Computed values

Sc<sub>3</sub>IrGa<sub>3</sub>Sn<sub>2</sub> in #189, Mössbauer hyperfine parameters of 119Sn
functional: r2SCAN
isomer shift at Sn nuclei (CaSnO<sub>3</sub> or SnO<sub>2</sub> standard): 1.74 mm/s
quadrupole splitting ΔE<sub>Q</sub> of Sn: 1.09 mm/s
electric field gradient (EFG) V<sub>zz</sub> at tin nuclei: -13.1 ×10²¹ V/m²
(V<sub>xx</sub> − V<sub>yy</sub>)/V<sub>zz</sub> at the Sn site: 0.00

FeNiPt<sub>3</sub> in #15
functional: r2SCAN
mean Bader charge on iron atoms: 0.94 e
mean Bader charge on nickel atoms: 0.38 e
mean Bader charge on platinum atoms: -0.44 e

TiPt<sub>2</sub>Zn in #59
functional: r2SCAN
Re ε<sub>r</sub> at 633 nm wavelength: 2.4
ε<sub>2</sub> at 633 nm: 25

AgCuF<sub>3</sub> in #14
functional: r2SCAN+U
mean Bader charge on silver atoms: 0.79 e
mean Bader charge on copper atoms: 1.43 e
mean Bader charge on fluorine atoms: -0.74 e

Ti3AlC2 in P63/mmc
functional: r2SCAN
L*: 74
a* value: 2
b* value: -3
CIELAB chroma C*: 3

fransoletite (Ca<sub>3</sub>Be<sub>2</sub>(HPO<sub>4</sub>)<sub>2</sub>(PO<sub>4</sub>)<sub>2</sub>·4H<sub>2</sub>O)
functional: r2SCAN
H 1s PDOS per atom integrated over occupied states: 0.4
centroid of the occupied H 1s PDOS (E<sub>VBM</sub> = 0): -6.79 eV
P 3p PDOS per atom integrated over occupied states: 1.1
centroid of the occupied P 3p PDOS (E<sub>VBM</sub> = 0): -4.99 eV
O 2p PDOS per atom integrated over occupied states: 5.1
centroid of the occupied O 2p PDOS (E<sub>VBM</sub> = 0): -2.92 eV

VMnRuAl in #99
functional: r2SCAN
Al 3p PDOS per atom integrated over occupied states: 2.4
aluminum 3p band centre (filled states only, Fermi level at zero): -4.00 eV

BaCaBiSbO<sub>6</sub> in #16
functional: r2SCAN
formation energy per atom: -2.21 eV atom⁻¹

EuV<sub>2</sub>O<sub>6</sub> in #12
functional: r2SCAN
g(E<sub>F</sub>): 0.30 per eV per atom

SrCa2Sb2 in P-3m1
functional: r2SCAN+rVV10
average Bader volume of Sr: 22.2 Å³
average Bader volume of Ca: 16.8 Å³
average Bader volume of Sb: 62.0 Å³

Sc4AsTe4 in C2/m
functional: r2SCAN+rVV10
Sc 3d contribution to N(E<sub>F</sub>) in states per eV per Sc atom: 0.58
As 4s contribution to N(E<sub>F</sub>) in states per eV per As atom: 0.002
As 4p contribution to N(E<sub>F</sub>) in states per eV per As atom: 0.031
Te 5s contribution to N(E<sub>F</sub>) in states per eV per Te atom: 0.001
Te 5p contribution to N(E<sub>F</sub>) in states per eV per Te atom: 0.057

Sr<sub>2</sub>CaAg<sub>2</sub> in #127
functional: r2SCAN
mean Bader charge on strontium atoms: 1.23 e
mean Bader charge on calcium atoms: 0.71 e
mean Bader charge on silver atoms: -1.59 e